Calculated properties

Within hybrid DFT (HSE06), CsSb$_3$Te$_2$ (space group Cm) is found to have a theoretical lowest direct bandgap of 1.02 eV.
Within rev-vdW-DF2, Sn$_2$SF$_2$ (space group C2/m) is found to have a theoretical lowest direct bandgap of 1.62 eV.
Within DFT (r2SCAN), gamma-lithium thiophosphate is found to have a theoretical lowest direct bandgap of 3.17 eV.
AgBiSCl$_2$ (space group Cmcm) was studied in hybrid DFT (HSE06), where its theoretical lowest direct bandgap equals 2.05 eV, its ρ equals 5.62 g/cc and its ΔE vs. competing phases equals -18 meV/atom.
Within hybrid DFT (HSE06), (HF)2(NF3) (space group Cm) is found to have a theoretical lowest direct bandgap of 9.23 eV.
PrYCl6 (space group P-6) was studied in DFT (r2SCAN) (remark: 4f levels left out), where its theoretical lowest direct bandgap equals 4.69 eV.
Within hybrid DFT (HSE06), CuCNO (space group Cmcm) is found to have a theoretical lowest direct bandgap of 3.41 eV.
Within hybrid DFT (HSE06), Cs3CuTeS9 (space group Cmce) is found to have a theoretical lowest direct bandgap of 2.36 eV.
Within hybrid DFT (HSE06), Sc$_2$GaF$_9$ (space group P$\bar{3}$m1) is found to have a theoretical lowest direct bandgap of 9.10 eV.
RbCO2Cl (space group C2/m) was studied in hybrid DFT (HSE06), where its theoretical lowest direct bandgap equals 5.47 eV, its ρ equals 1.97 g/cc and its ΔE vs. competing phases equals 36 meV/atom.
magnesium antimonide (Mg$_3$Sb$_2$) (space group P$\bar{3}$m1) was studied in hybrid DFT (HSE06), where its theoretical lowest direct bandgap equals 1.83 eV.
Within hybrid DFT (HSE06), Cs$_2$TlAsO$_3$ (space group R3m) is found to have a theoretical lowest direct bandgap of 2.48 eV.
SnCl$_3$ (space group P31c) was studied in hybrid DFT (HSE06), where its theoretical lowest direct bandgap equals 3.27 eV.
Within hybrid DFT (HSE06), ZnThN$_2$ (space group P6$_3$/mmc) is found to have a theoretical lowest direct bandgap of 2.71 eV.
Si(OH)2F2 (space group P21/c) was studied in r2SCAN+rVV10, where its theoretical lowest direct bandgap equals 6.93 eV.
LiBaScF6 (space group F-43m) was studied in hybrid DFT (HSE06), where its theoretical lowest direct bandgap equals 9.22 eV.